* wet-etch step in which aqueous OH⁻ breaks the Si-Ge bond of the SiGe cluster model SiH2(GeH3)-GeH3, 3 extra explicit H2O, [etchant] = 1 M, associative pathway: ωB97M-V/SMD//B3LYP-D4 (remark: this method missed its lab check; no saddle was found, so a constrained structure stands in for it; in ωB97M-V/SMD it lies below a neighboring minimum, so is no barrier from that side) ΔG_TS2 relative to the free reactants (Si-Ge breaking, T = 25 °C) 23.4 kJ mol⁻¹
* the aqueous cleavage of the Ge-Si bond of Ge(SiH3)(OH)2-SiH3 (a cluster model of SiGe) by HF with H3O⁺, 3 further explicit waters, etchant at 1 mol/L, its parts already together, associative path: LC-ωPBE-D3(BJ)/SMD//B3LYP-D4 (remark: this method missed its lab check; in ωB97M-V/SMD it lies below a neighboring minimum, so is no barrier from that side) ΔG(TS2, Ge–Si cleavage + H transfer) vs. separated reactants at 25 °C 174.0 kJ mol⁻¹, Gibbs free energy of TS3 (2 H transfers) relative to the separated reactants at 25 °C 166.9 kJ mol⁻¹
* H3PO4-mediated Nb–O bond scission in the Nb2O5 model cluster NbO(OH)2-ONbO(OH)2 in water, pathway with the entering group first bound to the metal, at 1 M etchant with 3 more explicit waters: ωB97M-V/SMD//B3LYP-D4 (remark: this method missed its lab check; in ωB97M-V/SMD it lies below a neighboring minimum, so is no barrier from that side; includes the metal's uptake of water; the metal may hold too few waters; forms with a further bridge, which can be much lower, were left out) Gibbs free energy change from the isolated reactants to the second transition state (hydrogen transfer) at 25 °C -9.2 kJ mol⁻¹, Gibbs free energy of the fourth transition state (Nb-O bond cleavage) relative to the separated reactants at 25 °C -5.5 kJ mol⁻¹
* hydrolytic B-O cleavage of B(OH)2-OSi(OH)3 (a cluster representing borosilicate glass) by aqueous acid (H3O⁺), 1 further explicit water, etchant at 1 mol/L, associative path: ωB97M-V/SMD//B3LYP-D4 (remark: this method missed its lab check; in ωB97M-V/SMD it lies below a neighboring minimum, so is no barrier from that side; with so few waters the separated reactants lie too high, so the etchant seems too reactive) Gibbs free energy change from the isolated reactants to the second transition state (hydrogen transfer) at 25 °C 68.3 kJ mol⁻¹
* the aqueous cleavage of the Ge-Ge bond of Ge(GeH3)2F-GeH3 (a cluster model of germanium) by HF2⁻, 3 further explicit waters, etchant at 1 mol/L, associative path: ωB97M-V/C-PCM//B3LYP-D4 (remark: this method missed its lab check; in ωB97M-V/SMD it lies below a neighboring minimum, so is no barrier from that side) Gibbs energy of the second transition state relative to the separated reactants (Ge-F forms, Ge-Ge breaks and H transfer, 25 °C) 119.8 kJ/mol, G_rel of the 3rd TS (H transfer, T = 25 °C, zero at separated reactants) 123.9 kJ mol⁻¹
* acid hydrolysis of the B–N bond in the SiBN cluster model B(OH)2-NHSiH3 by aqueous H3O⁺, 3 extra explicit H2O, [etchant] = 1 M, associative pathway: PBE0-D3(BJ)/SMD//B3LYP-D4 (remark: this method missed its lab check; in ωB97M-V/SMD it lies below a neighboring minimum, so is no barrier from that side) Gibbs free energy change from the isolated reactants to the second transition state (hydrogen transfer) at 25 °C 20.4 kJ mol⁻¹
* F⁻-assisted hydrolysis of the Si–O bond in Si(OH)2F-OSiH3 (SiO2 cluster model) in aqueous solution, 3 extra explicit H2O, [etchant] = 1 M, associative pathway: LC-ωPBE-D3(BJ)/SMD//B3LYP-D4 (remark: this method missed its lab check; in ωB97M-V/SMD it lies below a neighboring minimum, so is no barrier from that side; the vibrations don't confirm a saddle) Gibbs free energy change from the isolated reactants to the second transition state (hydrogen transfer) at 25 °C 35.2 kJ mol⁻¹
* Si–O bond cleavage by HF in the low-k organosilicate cluster model Si(CH3)(OH)2-OSiH3 in aqueous solution, 3 extra explicit H2O, [etchant] = 1 M, associative pathway: DLPNO-CCSD(T)/CBS//B3LYP-D4 plus ωB97M-V/SMD solvation (remark: this method missed its lab check; in ωB97M-V/SMD it lies below a neighboring minimum, so is no barrier from that side) Gibbs free energy change from the isolated reactants to the second transition state (hydrogen transfer) at 25 °C 65.1 kJ mol⁻¹, Gibbs free energy change from the isolated reactants to transition state 3 (silicon–oxygen bond scission) at 25 °C 47.9 kJ mol⁻¹
* cleavage of the silicon–bromine bond by aqueous F⁻ on a halogen-etched silicon surface modeled as a Si(SiH3)3–Br cluster, 3 extra explicit H2O, [etchant] = 1 M, associative pathway: DLPNO-CCSD(T)/CBS//B3LYP-D4 plus ωB97M-V/SMD solvation (remark: this method missed its lab check; no saddle was found, so a constrained structure stands in for it) ΔG_TS2 relative to the free reactants (Si-Br breaking, T = 25 °C) 10.6 kJ mol⁻¹
* aqueous etch step in which HF plus H3O⁺ breaks the Ge-O bond of Ge(OH)3-OH, associative reaction path, 1 M etchant as a preformed complex, 3 added explicit waters: PBE0-D3(BJ)/SMD//B3LYP-D4 (remark: this method missed its lab check; in ωB97M-V/SMD it lies below a neighboring minimum, so is no barrier from that side) Gibbs free energy change from the isolated reactants to the second transition state (hydrogen transfer) at 25 °C 14.3 kJ mol⁻¹
* aqueous cleavage of the Si-Si bond of Si(BH3⁻)(SiH3)(OH)-SiH3 (a cluster model of silicon with boron) by water, neat H₂O, direct path not via an adduct, 3 added explicit H₂O: r2SCAN-D4/SMD//B3LYP-D4 (remark: this method missed its lab check; in ωB97M-V/SMD it lies below a neighboring minimum, so is no barrier from that side) ΔG(TS2, 2 H transfers) vs. separated reactants at 25 °C 76.7 kJ mol⁻¹
* Ge–N bond scission by HF(aq) in the Ge(OH)3-NH2 cluster model of an oxidized Ge nitride surface, 3 extra explicit H2O, [etchant] = 1 M, associative pathway: PBE0-D3(BJ)/SMD//B3LYP-D4 (remark: this method missed its lab check; a structure keeps a stray imaginary mode) ΔG_TS2 relative to the free reactants (Ge-N breaking, T = 25 °C) -3.0 kJ mol⁻¹
* aqueous Si-N acid hydrolysis of Si(OH)3-NH2 (SiN cluster model) with H3O⁺, 3 extra explicit H2O, [etchant] = 1 M, associative pathway: r2SCAN-D4/SMD//B3LYP-D4 (remark: this method missed its lab check; in ωB97M-V/SMD it lies below a neighboring minimum, so is no barrier from that side) Gibbs free energy change from the isolated reactants to the second transition state (hydrogen transfer) at 25 °C -14.8 kJ mol⁻¹
* H2PO4⁻-assisted hydrolysis of the Si–O bond in Si(OSiH3)F2-OSiH3 (SiO2 cluster model) in aqueous solution, 3 extra explicit H2O, [etchant] = 1 M, associative pathway: ωB97M-V/C-PCM//B3LYP-D4 (remark: this method missed its lab check; in ωB97M-V/SMD it lies below a neighboring minimum, so is no barrier from that side) Gibbs free energy change from the isolated reactants to the second transition state (hydrogen transfer) at 25 °C 20.2 kJ mol⁻¹, G_rel of the 3rd TS (H transfer, T = 25 °C, zero at separated reactants) 27.0 kJ mol⁻¹
* Si-Si bond scission by HF(aq) in Si(SiH3)(SnH3)(OH)-SiH3 (a molecular model of SiGeSn), 3 extra explicit H2O, [etchant] = 1 M, associative pathway: r2SCAN-D4/SMD//B3LYP-D4 (remark: this method missed its lab check; a structure keeps a stray imaginary mode) free energy of the second transition state (Si–Si bond breaking, 2 hydrogen transfers) with respect to the isolated reactants at 25 °C 96.5 kJ mol⁻¹
* cleavage of the Ge–H bond in the GeH(SiH3)(OH)–H cluster model of SiGe by OH⁻ in aqueous solution, 3 extra explicit H2O, [etchant] = 1 M, associative pathway: LC-ωPBE-D3(BJ)/SMD//B3LYP-D4 (remark: this method missed its lab check; no saddle was found, so a constrained structure stands in for it) ΔG_TS2 relative to the free reactants (Ge-H breaking, T = 25 °C) 108.8 kJ mol⁻¹
* the aqueous cleavage of the Si-O bond of Si(OH)3-OH by NH3, 3 further explicit waters, etchant at 1 mol/L, associative path: ωB97M-V/C-PCM//B3LYP-D4 (remark: this method missed its lab check; in ωB97M-V/SMD it lies below a neighboring minimum, so is no barrier from that side) ΔG(TS2, 2 H transfers) vs. separated reactants at 25 °C 106.2 kJ mol⁻¹, Gibbs energy of the third activated complex (breaking of the Si-O bond and transfer of H) minus that of the separated reactants at 25 °C 112.1 kJ mol⁻¹
* aqueous-phase silicon–nitrogen bond scission by two HF in silicon nitride modeled as the Si(OH)3-N(SiH3)2 cluster, associative reaction path, 1 M etchant as a preformed complex, 3 added explicit waters: r2SCAN-D4/SMD//B3LYP-D4 (remark: this method missed its lab check; in ωB97M-V/SMD it lies below a neighboring minimum, so is no barrier from that side) Gibbs free energy change from the isolated reactants to the second transition state (hydrogen transfer) at 25 °C 27.0 kJ mol⁻¹
* H3PO4-mediated Si–O bond scission in the SiO2 model cluster Si(OH)F2-OSiH3 in water, 3 extra explicit H2O, [etchant] = 1 M, associative pathway: ωB97M-V/SMD//B3LYP-D4 (remark: this method missed its lab check; in ωB97M-V/SMD it lies below a neighboring minimum, so is no barrier from that side) Gibbs free energy change from the isolated reactants to the second transition state (hydrogen transfer) at 25 °C 46.2 kJ mol⁻¹
* the aqueous cleavage of the Zr-O bond of Zr(OH)3-OSi(OH)3 (a cluster model of a silicate of Zr) by H3PO4, 3 further explicit waters, etchant at 1 mol/L, a path on which the metal first binds the new group: PBE0-D3(BJ)/SMD//B3LYP-D4 (remark: this method missed its lab check; in ωB97M-V/SMD it lies below a neighboring minimum, so is no barrier from that side; includes the metal's uptake of water; the metal may hold too few waters; forms with a further bridge, which can be much lower, were left out) ΔG(TS2, 2 H transfers) vs. separated reactants at 25 °C -46.0 kJ mol⁻¹
* wet-etch step in which aqueous OH⁻ breaks the Ge-S bond of the GeS2 cluster model GeH2(OH)-SGeH3, 3 extra explicit H2O, [etchant] = 1 M, associative pathway: r2SCAN-D4/SMD//B3LYP-D4 (remark: this method missed its lab check; no saddle was found, so a constrained structure stands in for it) ΔG_TS2 relative to the free reactants (Ge-S breaking, T = 25 °C) 43.6 kJ mol⁻¹
* the aqueous cleavage of the Ge-O bond of Ge(OH)3-OGe(OH)3 (a cluster model of GeO2) by H2SO4, 3 further explicit waters, etchant at 1 mol/L, its parts already together, associative path: ωB97M-V/C-PCM//B3LYP-D4 (remark: this method missed its lab check; in ωB97M-V/SMD it lies below a neighboring minimum, so is no barrier from that side) Gibbs free energy change from the isolated reactants to the second transition state (hydrogen transfer) at 25 °C 19.9 kJ mol⁻¹, G_rel of the 3rd TS (H transfer, T = 25 °C, zero at separated reactants) 22.3 kJ mol⁻¹, Gibbs free energy of the fourth transition state (Ge-O bond cleavage) relative to the separated reactants at 25 °C 19.7 kJ mol⁻¹
* Si–N bond scission by NH4⁺/HF2⁻ in water for the Si(NH2)3-NHSiH3 cluster model of silicon nitride, associative reaction path, 1 M etchant as a preformed complex, 3 added explicit waters: r2SCAN-D4/SMD//B3LYP-D4 (remark: this method missed its lab check; in ωB97M-V/SMD it lies below a neighboring minimum, so is no barrier from that side) Gibbs free energy change from the isolated reactants to the second transition state (hydrogen transfer) at 25 °C -25.0 kJ mol⁻¹, Gibbs free energy of the fourth transition state (Si-N bond cleavage) relative to the separated reactants at 25 °C -2.4 kJ mol⁻¹
* the aqueous cleavage of the Si-N bond of SiF3-NHSiH3 (a cluster model of silicon nitride) by HF with H3O⁺, 3 further explicit waters, etchant at 1 mol/L, its parts already together, associative path: PBE0-D3(BJ)/SMD//B3LYP-D4 (remark: this method missed its lab check; in ωB97M-V/SMD it lies below a neighboring minimum, so is no barrier from that side) Gibbs free energy change from the isolated reactants to the second transition state (hydrogen transfer) at 25 °C 19.2 kJ mol⁻¹
* the aqueous oxidation of the Ga-As bond of Ga(OH)2(H2O)-AsH2 (a cluster model of GaAs) by H2O2, 1 further explicit water, etchant at 1 mol/L, multistep oxidation: LC-ωPBE-D3(BJ)/SMD//B3LYP-D4 (remark: this method missed its lab check; no saddle was found, so a constrained structure stands in for it; includes the metal's uptake of water; the metal may hold too few waters) ΔG_TS2 relative to the free reactants (Ga-As breaking, T = 25 °C) -217.7 kJ mol⁻¹
* aqueous cleavage of the Si-Si bond of Si(OH)-Si at a corner of a ten-atom cage cut from silicon and capped with H, as on a (111) face (a cluster model of silicon) by HF, 3 extra explicit H2O, [etchant] = 1 M, associative pathway: ωB97M-V/C-PCM//B3LYP-D4 (remark: this method missed its lab check; no saddle was found, so a constrained structure stands in for it) G(TS2) − G(separated reactants) for the Si–Si bond-breaking step at 25 °C 98.1 kJ mol⁻¹
* NH3-induced Si-Br cleavage in Si(SiH3)3-Br (halogen-etched Si cluster model, aqueous), 3 extra explicit H2O, [etchant] = 1 M, associative pathway: LC-ωPBE-D3(BJ)/SMD//B3LYP-D4 (remark: this method missed its lab check; no saddle was found, so a constrained structure stands in for it) ΔG_TS2 relative to the free reactants (Si-Br breaking, T = 25 °C) 30.1 kJ mol⁻¹
* aqueous Si–N cleavage of the SiF3-NHSiH3 cluster model of SiN_x with water as the reactant and NH3 as the promoter, 3 extra explicit H2O, [etchant] = 1 M, associative pathway: r2SCAN-D4/SMD//B3LYP-D4 (remark: this method missed its lab check; in ωB97M-V/SMD it lies below a neighboring minimum, so is no barrier from that side) ΔG(TS2, 2 H transfers) vs. separated reactants at 25 °C -11.9 kJ mol⁻¹, ΔG‡ of TS4 (H transfer) measured from the separated reactants at 25 °C -28.5 kJ mol⁻¹, G(TS5, Si–N cleavage) − G(separated reactants) at 25 °C -19.9 kJ mol⁻¹
* Ge-S bond oxidation in an aqueous medium with Br2 as the oxidizing agent (GeS2 represented by a GeH2(OH)-SGeH3 cluster), multistep oxidation in 1 M etchant with 3 extra explicit solvent waters: ωB97M-V/C-PCM//B3LYP-D4 (remark: this method missed its lab check; the vibrations don't confirm a saddle) Gibbs energy of the second transition state relative to the separated reactants (Ge-O forms and Ge-S breaks, 25 °C) 35.4 kJ/mol
* Si-O bond-breaking step in wet etching of low-k OSG (modeled by the Si(CH3)(OH)2-OH cluster) by HF plus H3O⁺ in water, associative reaction path, 1 M etchant as a preformed complex, 3 added explicit waters: r2SCAN-D4/SMD//B3LYP-D4 (remark: this method missed its lab check; in ωB97M-V/SMD it lies below a neighboring minimum, so is no barrier from that side) ΔG_TS2 relative to the free reactants (Si-O breaking, T = 25 °C) 24.6 kJ mol⁻¹
* H2SO4-mediated Si–O bond scission in the SiO2 model cluster Si(OSiH3)F2-OSiH3 in water, associative reaction path, 1 M etchant as a preformed complex, 3 added explicit waters: ωB97M-V/C-PCM//B3LYP-D4 (remark: this method missed its lab check; in ωB97M-V/SMD it lies below a neighboring minimum, so is no barrier from that side) Gibbs free energy change from the isolated reactants to the second transition state (hydrogen transfer) at 25 °C 72.9 kJ mol⁻¹, Gibbs energy of the third activated complex (breaking of the Si-O bond and transfer of H) minus that of the separated reactants at 25 °C 67.0 kJ mol⁻¹
* aqueous cleavage of the Si-O bond of Si(OH)-O at a corner of the cage Si4O6, whose other corners bear H (a cluster model of SiO2) by water, extra explicit H2O: 3, medium: pure water, mechanism: associative: PBE0-D3(BJ)/SMD//B3LYP-D4 (remark: this method missed its lab check; in ωB97M-V/SMD it lies below a neighboring minimum, so is no barrier from that side) Gibbs free energy change from the isolated reactants to the second transition state (hydrogen transfer) at 25 °C 34.9 kJ mol⁻¹